Calculated properties

* two-step iridium thermal ALD on an Ir(111) substrate with an Ir(hfacac)(CO)2–H2O pulse sequence, doses: 10 Pa for 2 s then 100 Pa for 10 s, with 5 s purges, hfac: hexafluoroacetylacetonate: a mean-field microkinetic model on rev-vdW-DF2 (worse than guessing on published processes) (remark: this model missed its lab check; the model has no sink for the precursor's carbon, so any that stays limits growth; the precursor may go on decomposing, so the real window may end far lower; the film may be impure) ALD window lower temperature limit, 50–400 °C scan 300 °C